{"compound": "AlN (aluminum nitride)", "space_group": "P6₃mc, no. 186", "system": "nitrogen vacancy at the (101̄0) IDB* inversion domain boundary, in the q = +1 charge state", "method": "DFT-r2SCAN", "remark": "not checked against measurements", "E_seg at the site nearest the fault plane, negative for binding [eV]": -0.218}
{"compound": "Si₀.₅Ge₀.₅(100)-(2×1):H (1 H per dimer atom)", "system": "tricarbonyl(trimethylenemethane)ruthenium adsorbed, 1.22 nm² supercell, gas pressure 10 Pa", "method": "transition-state theory on HSE06-D3(BJ)//r2SCAN+rVV10", "remark": "not checked against measurements; one random arrangement of the alloy", "log₁₀ of the equilibrium fractional surface coverage of the undissociated molecule at 250 °C, reactions excluded": -8.5}
{"compound": "F-exchanged α-cristobalite SiO₂(101) (initially 4.9 single silanols per nm², 1.2 OH per nm² replaced by F)", "system": "reaction OH(surface) + 1/2 F2(g) → F(surface) + 1/2 O2(g) + 1/2 H2(g), cell area 1.63 nm²", "method": "r2SCAN+rVV10", "remark": "not checked against measurements", "coverage-averaged reaction energy, 0 → this coverage [eV]": -0.68}
{"compound": "cubic scandium oxide", "space_group": "Ia3̄, no. 206", "system": "P interstitial, best-case growth conditions for incorporation, μ_P = 0 eV with the elemental standard state as zero", "method": "r2SCAN with HSE06 band edges", "remark": "a lower state may be missing; the guest may have taken a host atom's site; not checked against measurements", "charge-state -3 formation energy (E_F at the VB maximum) [eV]": 18.48}
{"compound": "amorphous MoO₃ with 4.1 × 10¹⁴ OH/cm² (model of Mo native oxide)", "system": "inhibitor layer of trimethoxy(propyl)silane (bound by Si(nPr)(OMe)3 → SiC5H13O2* + CH3O*), supercell area of 1.46 nm²", "method": "ωB97M-V//r2SCAN+rVV10", "remark": "r2SCAN+rVV10 missed its lab check on layers' densities and losses; not fully relaxed; one patch of a glass that a learned potential made; the reference surface relaxed to a lower form", "reaction energy per added molecule from 0.7 to 1.4 per nm² [eV]": -1.23, "reaction energy per added molecule from 1.4 to 2 per nm² [eV]": -0.38}
{"compound": "gaseous SbOF", "system": "name: fluorooxoantimony", "method": "PBE0-D3(BJ)//ωB97X-D3(BJ)", "remark": "not checked against measurements", "vertical ionisation energy (VIE) [eV]": 10.61, "ionization energy (adiabatic) [eV]": 10.22, "vertical electron affinity (VEA) [eV]": 1.54, "adiabatic electron affinity E_ea [eV]": 1.71, "anion vertical electron detachment energy (VEDE) [eV]": 1.82}
{"compound": "BCC Mo(110)/FCC Cu(111) contact with 2.6 × 10¹⁴ atoms/cm² of interfacial oxygen", "system": "stacking from bottom to top, 11:14 coincidence cell, strain ≤ 1.7%, close-packed rows rotated by 4° from one crystal to the next", "method": "DFT-r2SCAN", "remark": "an idealized interface", "average QTAIM (Bader) charge of the interlayer O atoms [e]": -1.16, "minimum O-Cu distance [Å]": 2.61, "minimum O-Mo distance [Å]": 2.03}
{"compound": "transition state of the gas-phase reaction Ru(chd)(CO)2 + Si(NH2)(OSiH3)3 → RuH(NHSi(OSiH3)3)(chd)(CO)2", "system": "singlet path; second reactant: a molecular model of an amino group on oxide; surface modeled: silicon oxynitride; chd: 1,3-cyclohexadiene", "method": "ωB97X-D3(BJ)", "H···N separation in the bond undergoing cleavage [Å]": 1.57, "Mayer bond order for the H-N bond being cleaved": 0.21, "Ru···H separation in the nascent bond [Å]": 1.60, "Mayer bond order (MBO) of the Ru–H bond being formed": 0.62, "Ru···N separation in the nascent bond [Å]": 2.16, "Mayer bond order (MBO) of the Ru–N bond being formed": 0.50}
{"compound": "Ga₂O₃ (amorphous)", "system": "O atom (bonded to 3 Ga; 2.28 Å from the defect) at interstitial H (charge -1; as H on metal; nearest metals Ga at 1.6 Å, Ga at 2.4 Å, Ga at 2.6 Å, Ga at 2.9 Å and Ga at 2.9 Å)", "method": "DFT-r2SCAN", "remark": "not checked against measurements; a learned potential made the glass; the structure isn't a minimum in HSE06; usually not the lowest form at this charge; without the cell's charged background, about 0.2 eV higher per unit of positive charge; with the core hole its sign may differ", "ΔE_B(O 1s, initial state) with respect to the pristine-film O average [eV]": -0.11, "initial-state O 1s core-level binding energy shift relative to the same atom in the defect-free structure [eV]": -0.17}
{"compound": "a-InGaZnO₄ at a low density of 5.53 g/cm³", "system": "O atom (bonded to 3 In and 1 Zn at 1.99 to 2.30 Å), defect-free, melt-quenched sample 8", "method": "HSE06 on r2SCAN geometries", "remark": "such values missed their lab check; a learned potential made the glass", "¹⁷O quadrupole coupling constant (C_Q) [MHz]": -1.14}
{"compound": "CCHC(O)CHC* → CCHCO* + CHC* on Ru(0001)", "method": "rev-vdW-DF2", "TS bond distance of the cleaving C–C bond [Å]": 2.08, "imaginary frequency of the transition state (magnitude, rigid slab) [1/cm]": 350, "net adsorbate charge at the transition state from Bader analysis [e]": -1.45, "zero-point vibrational energy correction to the forward reaction barrier [eV]": -0.10}
{"compound": "monoclinic (P21/c) Hf0.5Zr0.5O2 with Ga on 12.5% of the cation sites and compensating vacancies on 3.12% of the O sites", "system": "clamped to the polar phase's (111) plane at +2% biaxial strain, in its own lowest orientation, one quasi-random Hf14Zr14Ga4O62 cell", "method": "r2SCAN+rVV10", "effective coordination number (ECN) of Ga": 5.1, "mean bond length around Ga [Å]": 1.960, "effective coordination number (ECN) of Hf": 6.6, "mean bond length around Hf [Å]": 2.119, "effective coordination number (ECN) of Zr": 6.5, "mean bond length around Zr [Å]": 2.137}
{"compound": "Ti(HCl)(NH)Cl₂(ads) on TiN(100) with N/Ti termination", "method": "rev-vdW-DF2", "remark": "some starts fell apart, so it may be short-lived", "net atoms-in-molecules (AIM) charge of the adsorbate [e]": -0.59, "work function change upon adsorption at one adsorbate per 1.07 nm² [eV]": 0.42, "highest harmonic vibrational frequency of the adsorbate [1/cm]": 3419}
{"compound": "pristine NiAl(110)", "system": "surface Al atom (bonded to 6 Ni and 2 Al, and to Ga of the adsorbate; 0.2 Å above the adsorbate-free surface's top heavy atom) beside intact adsorbed GaEt3, adsorbate coverage of 1.08 per nm²", "method": "PBEsol ΔSCF on r2SCAN+rVV10 geometries", "remark": "its lab check passed, but had no case like this; its calibration, in a metal, may not carry over; at best metastable, as a reacted form is lower", "Fermi-referenced Al 2p3/2 XPS binding energy calibrated to a single measured peak [eV]": 72.84}
{"compound": "(0001) surface of β-Si₃N₄ with 6.0 NH₂ nm⁻² and 6.0 NH nm⁻²", "system": "etch step (*N)2(*NH)Si(NH2) + HF(g) → (*N)2SiF(NH2)···*NH2 (HF adding across the Si-N back bond (to *NH), with a neighbouring group of the surface as the proton's relay), cell area 1.50 nm²", "method": "ωB97M-V//r2SCAN+rVV10", "remark": "not checked against measurements", "adsorption energy of the reactant in the initial state, negative when bound [eV]": -0.68, "reaction energy from the separated reactants to the product [eV]": 0.35}
{"compound": "gas-phase dissociative ionization e⁻ + GaMe2(OAc) → GaMe(OAc) + CH3⁺ + 2 e⁻", "method": "PBE0-D3(BJ)//ωB97X-D3(BJ)", "remark": "not checked against measurements", "thermochemical threshold E_th(0 K) [eV]": 13.22}
{"compound": "Mo/Si-terminated tetragonal MoSi₂(110) with one Si atom 2.3 Å below the surface replaced by P", "method": "rev-vdW-DF2", "remark": "this method missed its lab check on pure metals", "E_subst for P replacing Si, with μ(P) = E(PH₃, gas) − (3/2)E(H₂, gas) and μ(Si) = E(solid Si) per atom [eV]": -0.33, "seg. energy (ref. like site at depth 4.5 Å, negative favors this site) [eV]": -0.11}
{"compound": "aqueous cleavage of the Si-Si bond of SiH3-SiH3 (a cluster model of silicon) by water (helped by HF)", "system": "reactants plus 3 explicit H2O, etchant conc. 1 M, direct non-adduct route", "method": "LC-ωPBE-D3(BJ)/SMD//B3LYP-D4", "remark": "this method missed its lab check", "relative Gibbs energy of the pre-reactive complex (25 °C, separated reactants as zero) [kJ/mol]": 27.4, "activation free energy with respect to the isolated reactants at 25 °C (Si–Si scission with Si–O formation and 5 H transfers) [kJ/mol]": 150.4, "Gibbs free energy of the product complex relative to the separated reactants at 25 °C [kJ/mol]": -37.3}
{"compound": "bare Cu(111)", "system": "Xe atom (no bond to the surface) of reacted XeF2 (split into Xe (with no bond to the surface) and 2 × F (on Cu)), coverage 1.14 per nm²", "method": "RPBE ΔSCF on r2SCAN+rVV10 geometries", "remark": "its lab check passed, but had no case like this; other products may be lower", "Fermi-referenced Xe 3d5/2 XPS binding energy calibrated to a single measured peak [eV]": 670.11}
{"compound": "wurtzite gallium nitride", "system": "Pt interstitial, global-minimum configuration found for each charge state", "method": "DFT-HSE06", "remark": "not checked against measurements", "variation in defect formation energy with Fermi level at the top of the valence band, charge state +2, isotropic volume change of -1.5% [meV]": 432, "variation in defect formation energy with Fermi level at the top of the valence band, charge state +2, isotropic volume change of +1.5% [meV]": -416, "formation energy at -2% (001) biaxial strain relative to the unstrained crystal, charge state +2, Fermi level at the valence band maximum [meV]": 910, "formation energy at +2% (001) biaxial strain relative to the unstrained crystal, charge state +2, Fermi level at the valence band maximum [meV]": -596, "formation energy at -1% strain under [100] uniaxial stress relative to the unstrained crystal, charge state +2, energetically most favourable orientation, Fermi level at the valence band maximum [meV]": 220, "formation energy at +1% strain under [100] uniaxial stress relative to the unstrained crystal, charge state +2, energetically most favourable orientation, Fermi level at the valence band maximum [meV]": -82}
{"compound": "PtAl₂ (platinum dialuminide)", "space_group": "Fm3̄m, no. 225", "system": "bound F–vacancy pair, with the vacancy on the Pt site,", "method": "PBEsol on rescaled r2SCAN geometries", "remark": "not checked against measurements; a lower, broken-up form of the interstitial isn't counted", "log10 of the vacancy concentration per host atom required to trap 50% of the F at 100 °C": -31.4, "log10 of the vacancy concentration per host atom required to trap 50% of the F at 400 °C": -17.6, "log10 of the vacancy concentration per host atom required to trap 50% of the F at 800 °C": -11.2}
{"compound": "reaction C₂H₆* → 2 CH₃* on Si-terminated tetragonal WSi₂(112)", "method": "RPBE//rev-vdW-DF2", "remark": "the reactant is unbound in this method, so this means little", "energy barrier for the surface reaction from the adsorbed initial state [eV]": 2.03}
{"compound": "free-standing (101) slab of polar orthorhombic (Pca21) HfO₂ with 6 cation layers", "system": "[001] polar axis, 1×2 in-plane supercell, 1 extra O²⁻ on the positive surface and 1 missing from the negative surface per 73 Å²", "method": "HSE06 on r2SCAN+rVV10 geometries", "remark": "not checked against measurements", "surface energy (mean of both faces) [J/m^2]": 1.7, "energy difference E − E_m (m: bulk monoclinic P21/c phase) [meV per cation]": 725.0, "parent bulk phase energy with the monoclinic (P21/c) bulk set to zero [meV per cation]": 72.4, "E(film with charges on its faces) − E(bare film), per charge pair [eV]": -1.837, "vacuum level on the side the polarization points toward minus that on the opposite side [eV]": 0.31, "ionization energy shift with respect to the bare film (referenced to the bulk band edge, average of both faces) [eV]": 0.15}
{"compound": "gaseous Rh(acac)(CO)", "system": "name: (acetylacetonato)(carbonyl)rhodium", "method": "binary-encounter-Bethe (BEB) theory on Hartree-Fock orbitals with an ωB97M-V threshold", "remark": "not checked against measurements; Hartree-Fock's electronic state may differ from DFT's", "total electron-impact ionization cross section at 50 eV [Å²]": 19.9, "total electron-impact ionization cross section at 70 eV [Å²]": 21.7, "total electron-impact ionization cross section at 100 eV [Å²]": 21.8, "total electron-impact ionization cross section at 200 eV [Å²]": 18.1, "total electron-impact ionization cross section at 500 eV [Å²]": 11.1, "total electron-impact ionization cross section at 1000 eV [Å²]": 6.83}
{"compound": "diamond cubic silicon", "system": "As interstitial, μ_i = μ_i(pure element) for every species", "method": "r2SCAN with HSE06 band edges", "remark": "a lower state may be missing; not checked against measurements", "formation energy with the Fermi level at midgap [eV]": 4.03, "favored charge state for the Fermi level at the gap center [e]": 0.00}
{"compound": "gas-phase reaction Ru(C6H6)(cod) → Ru(C6H6) + cod", "system": "cod: 1,5-cyclooctadiene", "method": "CCSD(T)//PBE0-D3(BJ)", "remark": "not checked against measurements", "bond-breaking enthalpy at 298 K [kJ/mol]": 386.8}
{"compound": "the gas-phase dissociative ionization e⁻ + SiH2F(NsBu2) → SiHF(NsBu2) + H⁺ + 2 e⁻", "method": "B2GP-PLYP-D3(BJ)//ωB97X-D3(BJ)", "remark": "not checked against measurements", "thermochemical threshold E_th(0 K) [eV]": 17.53}
{"compound": "trigonal lithium niobate", "system": "La-for-Nb substitution, μ_i = μ_i(pure element) for every species", "method": "rev-vdW-DF2 with HSE06 band edges", "remark": "not converged with the cell's size; not checked against measurements", "formation energy with the Fermi level at midgap [eV]": 2.09, "favored charge state for the Fermi level at the gap center [e]": -2}
{"compound": "one Ir atom on free-standing monolayer 1H-WSe2 with two neighbouring empty Se columns", "system": "at its deepest site", "method": "r2SCAN+rVV10", "out-of-plane distance from the center plane of the sheet [Å]": 0.57, "electrons lost by Ir according to Bader charge analysis [e]": -0.81, "site-projected moment of Ir (Hirshfeld scheme) [μB]": 0.05, "total magnetic moment [μB]": 1, "shortest Ir-W distance [Å]": 2.34, "shortest Ir-Se distance [Å]": 2.73}
{"compound": "h-boron nitride", "system": "pair made of a vacant N site and the H interstitial, at the measured lattice, charge +1, spin 1/2, about Cs symmetry, nucleus: B with 1 H at 1.22 Å and 2 N at 1.42 Å, 2.77 Å from the atom with the most spin", "method": "r2SCAN on HSE06 geometries", "remark": "this charge is never the stable one; in a test radical the isotropic part was over 25% off the all-electron value", "¹¹B Fermi contact term A_iso [MHz]": 88.3, "b(¹¹B) (A∥ = a + 2b) [MHz]": 9.58}
{"compound": "aqueous conversion of [Hf(C2O4)(H2O)6]²⁺ (square antiprismatic, singlet, ligand bound by 2 carboxyl O) to [Hf(C2O4)(H2O)5]²⁺ (capped trigonal prismatic, singlet, ligand bound by 2 carboxyl O)", "system": "balanced by liquid water; ligand, in any protonation state: oxalate", "method": "LC-ωPBE-D3(BJ)/SMD//B3LYP-D4 with no outer waters", "remark": "not checked against measurements", "standard Gibbs energy change at 25 °C [kJ/mol]": 6.2}
{"compound": "Sr₅Ti₄O₁₃ in the Ruddlesden-Popper structure", "system": "(001) film at -0.5% biaxial strain, space group Ccce, the ideal Ruddlesden-Popper cell's axes a ≤ b", "method": "DFT-PBEsol", "remark": "the same calculation in PBEsol on the r2SCAN+rVV10 structure missed its lab check", "aa component of the electronic dielectric tensor": 5.88, "optical dielectric constant along the b axis": 5.88, "optical permittivity ε_∞ along c": 5.66}